amorphous Si63Al28B9 oxynitride with 37% N by r2SCAN with HSE06's shift (remark: a learned potential made the glass) -> calculated optical band gap E_g from the Tauc plot 5.45 eV, index of refraction at 633 nm 1.721
Ge37Se50Te13 glass by r2SCAN with HSE06's shift (remark: a learned potential made the glass) -> index of refraction at 1550 nm 2.952
20.5In2O3–39.7SnO2–16.4Al2O3–23.3GeO2 glass (mol%) by r2SCAN+rVV10 (remark: a learned potential made the glass) -> density 5.635 g/cm³, elastic modulus 120 GPa, average cation coordination number 5.31, bond length averaged over all bonds 2.003 Å, formation energy -2.08 eV atom⁻¹
Ge38S38Te24 glass by r2SCAN with HSE06's shift (remark: a learned potential made the glass) -> index of refraction at 1550 nm 3.035
amorphous Al53Ti47 oxide by r²SCAN (remark: a learned potential made the glass) -> total dielectric constant (electronic + ionic) 16.8
Ge37Si28Sb5Se30 glass by r²SCAN (remark: a learned potential made the glass) -> total dielectric constant (electronic + ionic) 14.3
Ge20In20Te60 glass by r2SCAN+rVV10 (remark: a learned potential made the glass) -> density 5.650 g/cm³, elastic modulus 26.2 GPa, mean coordination number (MCN) 3.07, bond length averaged over all bonds 2.796 Å, formation energy -0.136 eV atom⁻¹
25In2O3–48.8ZnO–26.2SnO2 glass (mol%) by r²SCAN (remark: a learned potential made the glass) -> total dielectric constant (electronic + ionic) 15.5
amorphous In51Sn35Si14 oxide by r2SCAN with HSE06's shift (remark: a learned potential made the glass) -> calculated optical band gap E_g from the Tauc plot 2.41 eV, index of refraction at 633 nm 2.010
30.7Y2O3–47.1ZrO2–22.2HfO2 glass (mol%) by r2SCAN+rVV10 (remark: a learned potential made the glass) -> density 5.995 g/cm³, elastic modulus 124 GPa, average cation coordination number 6.42, bond length averaged over all bonds 2.207 Å, formation energy -3.78 eV atom⁻¹
Hf0.63Ba0.37O0.798N0.555 glass by r2SCAN with HSE06's shift (remark: a learned potential made the glass) -> calculated optical band gap E_g from the Tauc plot 3.28 eV, index of refraction at 633 nm 2.207
Si43N31H26 glass (mass density 1.986 g cm⁻³) by r²SCAN (remark: a learned potential made the glass) -> total dielectric constant (electronic + ionic) 7.14
68.1In2O3–21.8WO3–10.1ZnO glass (mol%) by r2SCAN with HSE06's shift (remark: a learned potential made the glass) -> calculated optical band gap E_g from the Tauc plot 2.89 eV, index of refraction at 633 nm 2.126
55TiO2–45HfO2 glass (mol%) by r2SCAN with HSE06's shift (remark: a learned potential made the glass) -> calculated optical band gap E_g from the Tauc plot 4.17 eV, index of refraction at 633 nm 2.294
Si21Te79 glass by r2SCAN with HSE06's shift (remark: a learned potential made the glass; this method failed a lab check: Tauc gap, between like materials) -> calculated optical band gap E_g from the Tauc plot 0.889 eV
58SiO2–33CaO–9ZrO2 glass (mol%) by r2SCAN+rVV10 (remark: a learned potential made the glass) -> density 2.971 g/cm³, elastic modulus 73.9 GPa, average cation coordination number 4.92, bond length averaged over all bonds 2.007 Å, formation energy -3.19 eV atom⁻¹
72.2SiO2–24.7ZnO–3.1Al2O3 glass (mol%) by r²SCAN (remark: a learned potential made the glass) -> total dielectric constant (electronic + ionic) 5.33
52ZrO2–33BaO–15HfO2 glass (mol%) by r²SCAN (remark: a learned potential made the glass) -> total dielectric constant (electronic + ionic) 18.0
Ge42Te38Se20 glass by r2SCAN with HSE06's shift (remark: a learned potential made the glass) -> index of refraction at 1550 nm 3.942
amorphous Si58Al33Sr9 oxynitride with 27% N by r²SCAN (remark: a learned potential made the glass) -> total dielectric constant (electronic + ionic) 7.82
Sb36Se64 glass by r²SCAN (remark: a learned potential made the glass) -> total dielectric constant (electronic + ionic) 22.3
amorphous Si39Sr39Ta22 oxynitride with 37% N by r²SCAN (remark: a learned potential made the glass) -> formation energy -2.379 eV atom⁻¹
Ge22Sb7Se43Te28 glass by r2SCAN+rVV10 (remark: a learned potential made the glass) -> density 4.865 g/cm³, elastic modulus 18.7 GPa, mean coordination number (MCN) 2.55, bond length averaged over all bonds 2.528 Å, formation energy -0.100 eV atom⁻¹
Si43H32N25 glass (mass density 2.305 g cm⁻³) by r²SCAN (remark: a learned potential made the glass) -> total dielectric constant (electronic + ionic) 8.32